DFT results

At the HSE06 (partly with r2SCAN force constants) + T-matrix and Boltzmann transport level, Zn_i in GaN (neutral, defect concentration 1 × 10²⁰ cm⁻³) (remark: the same calculation in r2SCAN missed its lab check) shows a mean defect scattering rate of 1 THz phonons of 0.12 ns⁻¹, a mean defect scattering rate of 1.5 THz phonons of 0.78 ns⁻¹, a mean defect scattering rate of 2 THz phonons of 3.7 ns⁻¹, a mean defect scattering rate of 3 THz phonons of 130 ns⁻¹, a mean defect scattering rate of 4 THz phonons of 120 ns⁻¹ and a mean defect scattering rate of 6 THz phonons of 100 ns⁻¹.
According to r2SCAN molecular dynamics, the recoil ejection of SiF2 from the surface of α-quartz SiO2(0001) with 9.7 geminal silanols per nm², then OH replaced by F at 6.3 per nm² (17.77 eV recoil of SiF2 as a whole along the outward surface normal, 2 Si-O bonds to the surface, Si 1.28 Å below the highest atom, 1.44 nm² cell, 0 K, single trajectory, departing fragment = kicked atoms plus any ligands still attached, minus any atoms that broke away) (remark: may be off, as the trajectory didn't conserve energy well) has a kinetic energy of the departing fragment along the surface normal at t = 7.51 fs of 15.06 eV, a kinetic energy of the departing fragment along the surface normal at t = 16.49 fs of 10.12 eV, a kinetic energy of the departing fragment along the surface normal at t = 26.23 fs of 5.76 eV, a kinetic energy of the departing fragment along the surface normal at t = 42.73 fs of 1.42 eV, a kinetic energy of the departing fragment along the surface normal at t = 84.73 fs of 0.21 eV and a kinetic energy of the departing fragment along the surface normal at t = 200.23 fs of 0.06 eV.
At the r2SCAN+rVV10//rev-vdW-DF2 level, the reaction MoO2I2* → MoO2I* + I* on Mo(321) precovered with 7.2 CH3 per nm² (1.11 nm² cell) (remark: the same calculation in rev-vdW-DF2 missed its lab check on clean surfaces' barriers; the layer rearranges into a higher form than its reference, and a lower one may exist; the search may have missed a lower arrangement of the layer; no saddle, and the path may rise further) shows a ΔE_max of the proposed path vs. adsorbed reactant of 0.60 eV and a barrier along the proposed path, relative to the gas-phase reactant of -3.62 eV.
At the r²SCAN level, Os diffusing by the vacancy mechanism in Mo3Si in #223 (occupying the Mo lattice site, associated with a missing Mo atom) (remark: not checked against measurements; an upper bound; activation energies built on it missed their lab check) shows a migration barrier in all three dimensions of 3.07 eV and a peak energy of the highest impurity–vacancy exchange step, measured from the most strongly bound impurity–vacancy pair of 2.61 eV.
At the r²SCAN level, interstitial Ti (Ti_i) diffusion in bixbyite O3Y2 (path: the lowest for long-range travel, charge +2) (remark: the supercell may bias an open shell's anisotropy; not checked against measurements) shows a lowest principal value of the elastic dipole difference, saddle point minus orientation-averaged ground state (positive = expansive) of -5.5 eV, a middle eigenvalue of ΔP = P_saddle − ⟨P_ground state⟩, with ⟨ ⟩ the average over orientations (positive for lattice expansion) of 5.8 eV and a highest principal value of the activation elastic dipole tensor (saddle point minus orientation-averaged ground state, positive for expansion) of 10.2 eV.
According to RPBE on rescaled r2SCAN geometries, cleavage through a sheet of Sc on Ti sites in the (100) plane of NTi in #225 (2.79 Sc/nm² (1 per 4 in-plane primitive cells), charge-neutral cell, cleaved between planes 2.12 Å apart, Ti and N in the outermost layer of both faces) (remark: not checked against measurements) has a segregation energy per Sc atom from the bulk to the relaxed fracture surface (negative for an embrittler) of -0.31 eV, a relative change in relaxed work of separation with respect to the pure crystal of -6.7 % and a relaxed cleavage energy (sum over both faces) of 1.908 J/m².
At the r2SCAN molecular dynamics level, one impact of a neutral 25 eV He atom on clean (100) surface of tungsten (normal incidence, impact parameters 1.21 and 1.58 Å to two top-layer W atoms, slab at 0 K, depth measured from the topmost host atom, positive inward) (remark: one trajectory, not a mean) shows a potential energy gained by the system at time 12.8 fs of 9.72 eV, a potential energy gained by the system at time 15.2 fs of 9.45 eV, a potential energy gained by the system at time 54.7 fs of 10.28 eV, a potential energy gained by the system at time 69.3 fs of 21.23 eV, a potential energy gained by the system at time 106.1 fs of 13.68 eV and a potential energy gained by the system at time 210.7 fs of 14.36 eV.
According to r²SCAN, the (O_i–O_i) defect complex in o-HfO2 in #29 (charge state +2, 3-fold coordinated O site, C1 symmetry) has a bond length O-O (the 3rd shortest at the defect) of 1.479 Å, an O–O interatomic distance ranked 2nd shortest at the defect of 1.465 Å, a d_min(O–O) at the defect of 1.461 Å and a net integrated spin magnetization of 0 Bohr magnetons.
At the HISS level, As_Ga in GaP (total spin moment of 1 μB in the +1 charge state and 0 μB in the 0 charge state) (remark: such barriers missed their lab check, and real ones can be far lower) shows a classical barrier for electron capture at charge state +1 (configuration-coordinate diagram) of 1.10 eV, a Marcus electron-capture barrier, q = +1 of 1.06 eV and an Eb (Marcus), hole capture, q = 0 of 2.01 eV.
According to RPBE, Ag at the Ru(0001)/Ti(0001) coincidence interface (1 solute per 1.01 nm², 16:13 surface unit cell match, twist angle 13.9°, Ti strain 2.2% and 2.2%) (remark: the same calculation in r2SCAN missed its lab check; an idealized interface, with no sites tried inside the Ti; a lower structure may exist; the conductor would break within itself first) has a Rice-Wang ΔW_sep per solute, solute retained on the cleaved Ti surface (< 0 embrittling) of -1.61 eV.
According to LAK on r2SCAN geometries, an In atom (bonded to 6 O at 2.10 to 2.46 Å) in a-In-Zn-O (cation ratio In:Zn = 1:2) (quenched sample no. 5, free of defects) (remark: such values missed their lab check, which had only other elements; a learned potential made the glass) has a ¹¹⁵In C_Q of 139 MHz.
According to GGA-PBEsol, the band of the antisymmetric Pt-C stretch of CH3 bonded to Pt (one mode per cell) at the reacting site after the step Pt(MeCp)Me3 → Pt(MeCp)Me2* + Me* on p(2×2)-O on Ru(0001) at a quarter monolayer in hcp hollows (simulation cell of 1.0 nm²) (remark: the product may have lower forms) has an average length of the bonds undergoing the stretching vibration of 2.076 Å.
According to r2SCAN+rVV10, the reaction Ge-O + HBr → Ge-Br + H-O of one molecule with one Ge-O bond in a-GeO2 (one site chosen for a low-lying TS, d(Ge–O) = 1.74 Å, ∠Ge–O–Ge = 131°, 4 O on the attacked Ge, 2 Ge on the leaving O) (remark: this method missed its lab check on reaction energies; a learned potential made the glass; the attacked bond doesn't fully break) has a ΔEr with respect to the isolated gas molecule and the empty glass host (exothermic if < 0) of -0.39 eV.
According to ωB97M-V/SMD//B3LYP-D4, the aqueous cleavage of the Si-Si bond of SiH3-SiH3 (a cluster model of silicon) by F⁻ (4 further explicit waters, etchant at 1 mol/L, associative path) (remark: this method missed its lab check; rough, as its top isn't a saddle) has a gas-phase electronic contribution to ΔG‡ at 25 °C of 3.9 kJ/mol, an implicit solvation contribution to the free energy barrier at 25 °C of 34.1 kJ/mol, a zero-point vibrational energy (ZPVE) contribution to the Gibbs energy of activation at 25 °C of 0.7 kJ/mol, a thermal enthalpy correction to ΔG‡ (excluding ZPE) at 25 °C of 3.1 kJ/mol and a ΔG‡ − ΔH‡ at 25 °C (entropic term, −TΔS‡) of 40.2 kJ/mol.
According to harmonic transition-state theory on rev-vdW-DF2, the step Si2Cl6* → SiCl2SiCl3* + Cl* on Cl-precovered NiSi(111) (Ni/Si termination, 5.2 Cl nm⁻²) (A = 1.16 nm²) (remark: this method missed its lab check on clean surfaces' barriers; the barrier may be too high, as the path starts above the reactants' lowest state; the layer rearranges into a higher form than its reference, and a lower one may exist; the search may have missed a lower arrangement of the layer; may be too fast, as any rise to the separated fragments isn't counted) has a log10 k_fwd (s⁻¹) at 200 °C of -4.3, a log10 k_fwd (s⁻¹) at 300 °C of -1.4, a log10 k_fwd (s⁻¹) at 400 °C of 0.6 and a common logarithm of the reaction probability per surface collision from the gas phase at 300 °C, layer blocking not included of -14.6.
At the RPBE level, an adsorbed Al monomer on Ta(110) stretched biaxially by 1.5% (remark: not checked against measurements) shows a hopping barrier along the easiest diffusion direction of 0.440 eV.
According to ωB97M-V/C-PCM//B3LYP-D4, neutral aqueous hydrolysis of WO2(OH)–OWO2OH (a cluster mimicking WO3) at the W–O bond (hydrolysis in pure H₂O, 3 explicit waters in addition to the reactants) (remark: this method missed its lab check; includes the metal's uptake of water; the metal may hold too few waters; forms with a further bridge, which can be much lower, were left out) has a relative Gibbs energy of the pre-reactive complex (25 °C, separated reactants as zero) of -79.2 kJ/mol, a Gibbs energy of activation Δ‡G from separated reactants (tungsten–oxygen bond cleavage, T = 25 °C) of -43.6 kJ/mol and a ΔG of the product complex vs. separated reactants (25 °C) of -44.9 kJ/mol.
According to RPBE//r2SCAN+rVV10, the etch step (*N)2(*NH)Si(CH3) + HF(g) + H2O(g) → (*N)2SiF(CH3)···*NH2 + H2O(g) (HF adding across the Si-N back bond (to *NH), with H2O as the proton's relay) on β-Si3N4(0001) surface with 6.0 NH2 groups and 6.0 NH groups per nm² (in-plane cell area of 1.50 nm²) (remark: r2SCAN+rVV10 missed its lab check on barriers; a proton is already shared or passed in the adsorbed state) has an intrinsic activation barrier (referenced to the adsorbed reactants) of 1.64 eV.
According to rev-vdW-DF2 on r2SCAN+rVV10 geometries, the reaction Si-H + HBr → Si-Br + H2 of one molecule with one Si-H bond in a-SiCN:H with 21 at.% H (modeled as Si46N32C26H28) (at one 1.49 Å bond picked for a low transition state, with the attacked Si bonded to H at 1.49, N at 1.81, C at 1.94 and C at 2.13 Å, and the leaving H to 1 Si) (remark: the same calculation in r2SCAN+rVV10 missed its lab check on reaction energies; the glass is a bond-switching model; this glass's gap and easiest reactions may be those of defects) has a reaction energy (relative to the gas-phase molecule and pristine glass, by-product in the gas phase, negative if exothermic) of -0.83 eV.
At the HSE06 ΔSCF level, an O atom (bonded to 1 Si at 1.71 Å and 2 Hf at 2.11 to 2.17 Å; 3.4 Å from the defect's centre; at the interface) at interstitial H (charge +1; 1.5 Å into the amorphous SiO2 from the interface) in a stack of m-HfO2(001) on a-SiO2 (remark: atoms' shifts narrowly missed their lab check; one small model of the interface) shows an O 1s chemical shift relative to the same atom in the absence of the defect of 0.20 eV.
According to TASK, oxygen vacancy (V_O) close to the interface between amorphous SiO2 and amorphous InGaZnO4 (model 2) (depth in a-InGaZnO4 = 6.6 Å, relative to interface 1) (remark: one site in one model; one charge is only metastable; the defect moves or rebonds away from this site; a lower structure may be missing; the same calculation in HSE06 missed its lab check) has a (+2/+1) charge transition level above the a-InGaZnO4 VBM of 5.02 eV.
According to r²SCAN, a Ga atom (bonded to 4 O; 2.94 Å from the defect) at interstitial H (charge +1; as a hydroxyl; nearest metals Ga at 2.3 Å, Zn at 2.5 Å, Zn at 2.5 Å, Ga at 2.9 Å and Ga at 3.1 Å) in a-Ga-Zn-O (cation ratio Ga:Zn = 2:1) (remark: not checked against measurements; a learned potential made the glass; without the cell's charged background, about 0.2 eV higher per unit of positive charge; with the core hole its sign may differ) has an initial-state ΔBE(Ga 1s) vs. the Ga mean in the defect-free film of 0.04 eV and a Ga 1s binding energy shift without final-state effects, relative to the same atom in the absence of the defect of 0.08 eV.
According to r2SCAN with HSE06 band edges, Co_i in cubic SZn (remark: a lower state may be missing; such peaks were too low in GaN) has a luminescence peak if a centre of charge +2 captures an electron radiatively of 2.06 eV.
At the r2SCAN+rVV10 level, a shorted capacitor of polar (Pca21) Hf0.5Zr0.5O2 (111) between Ir(111) electrodes (6 cation planes thick, ordered alloy, fcc Ir strained to fit the film, abrupt single-domain model, polarization counted from cubic fluorite, with 1/2 O added for each outermost cation at its top interface, polarized toward the top interface, at the interface that the polarization points away from) (remark: not checked against measurements) shows a surface density of contacts between the film's O and the electrode's Ir of 8.8 per nm², a min. contact length (film O to electrode Ir) of 1.98 Å, an average O(film)–Ir(electrode) contact distance of 2.14 Å, a surface density of contacts between the film's Hf and the electrode's Ir of 15.5 per nm², a min. contact length (film Hf to electrode Ir) of 3.00 Å and an average Hf(film)–Ir(electrode) contact distance of 3.46 Å.
According to RPBE//rev-vdW-DF2, the reaction Si2Cl6* → SiCl2SiCl3* + Cl* on Si-terminated IrSi(011) (axes b < a < c) precovered with 3.8 PF3 per nm² (A = 1.57 nm²) (remark: the saddle has no imaginary mode on a rigid slab; the saddle is mainly another motion than the bond's breaking) has an apparent activation energy relative to the gas-phase reactant of 2.52 eV and a transition-state destabilization relative to the clean surface, both energies referenced to the gas (positive = less stable) of 1.01 eV.
According to r2SCAN with half a core hole, an O atom (neighbours Ga at 1.93 Å (which has 5 O), Zn at 2.00 Å (4 O), In at 2.10 Å (5 O)) in amorphous InGaZnO_x (In/Ga/Zn molar ratio 2/1/2) (quenched sample no. 7, free of defects, convolved with a 1 eV broadening function, energies calibrated on the observed peak of ZnO) (remark: such values missed their lab check; a learned potential made the glass) has an O K-edge absorption threshold (taken at a cross-section of 0.25 Mb) of 531.44 eV, an intensity-weighted mean energy of the O K-edge absorption (528–548 eV) of 538.82 eV, an O K-edge NEXAFS peak position (1st of 3) of 534.9 eV, an O K-edge absorption peak energy (2nd of 3 peaks) of 537.8 eV and an energy position of peak 3 of 3 in the O K-edge absorption spectrum of 540.3 eV.
According to r2SCAN+rVV10, a gallium adatom on platinum (100) (remark: this method missed its lab check on barriers) has a hopping barrier along the easiest diffusion direction of 1.034 eV and a barrier for replacement of a surface-layer atom by the adatom (exchange process) of 0.609 eV.
According to r2SCAN+rVV10, the band of the umbrella of CH3 bonded to Si (3 modes per cell) at the reacting site after the step SiMe3(NMe2) → SiMe3* + NMe2* on adsorbate-free Si(100) with tilted dimers in a p(2×2) arrangement (simulation cell of 1.2 nm²) (remark: not checked against measurements; the product may have lower forms) has an out-of-plane IR intensity per cell of 7.1 km/mol.
At the r²SCAN level, an H atom (neighbours Zn at 1.67 Å (which has 3 O), Zn at 2.00 Å (4 O); nearest O at 2.68 and 2.69 Å) at an O vacancy holding one H (charge 0; as H on metal; the missing O was bonded to 1 In and 3 Zn; nearest metals Zn at 2.0 Å, Zn at 2.0 Å, In at 2.2 Å, Zn at 2.8 Å and In at 3.0 Å) in amorphous InGaZnO_x (In/Ga/Zn molar ratio 3/1/1) (remark: a learned potential made the glass; it may ionize in a larger cell; this form is never the stable one in HSE06) shows a spin-up minus spin-down s-electron count in the atomic PAW sphere of 0.024 electrons.
At the r2SCAN-D4/SMD//B3LYP-D4 level, the wet-chemical step in which aqueous HF2⁻ breaks the Si-Br bond on post-halogen-etch silicon (modeled as the cluster Si(SiH3)3-Br) (4 extra explicit H2O, [etchant] = 1 M, associative pathway) (remark: this method missed its lab check) shows a relative Gibbs energy of the pre-reactive complex (25 °C, separated reactants as zero) of 22.0 kJ/mol, a ΔG(INT) vs. separated reactants (adduct, 25 °C) of -6.4 kJ/mol and a ΔG of the product complex vs. separated reactants (25 °C) of -30.7 kJ/mol.
According to r²SCAN, interstitially incorporated Ga in amorphous Zn2SiO4 (q = +3, cell-to-cell mean) (remark: not checked against measurements; a learned potential made the glass; a lower path may be missing) has a migration energy barrier to a distance of 10 Å, referenced to the lowest site of 2.64 eV.
According to r2SCAN+rVV10, the etch step *Ta + *OH + HCl(g) + H2O(g) → *Ta-Cl + H2O(g) + H2O(g) (HCl turning OH into H2O, with H2O as the proton's relay) on a-Ta2O5 (4.7 OH/nm²) (site Ta initially bonded to O at 1.90, 1.90, 1.90, 2.04, 2.09 and 2.10 Å, 1.27 nm² cell) (remark: not checked against measurements; a better way to the gas may need less; a higher saddle may lie on the way; one patch of a glass that a learned potential made; the saddle covers only a later part of the step; the surface is metastable, as it has a lower form) has an effective activation energy Ea,eff (largest rise from any state to any subsequent state, desorption included) of 2.00 eV.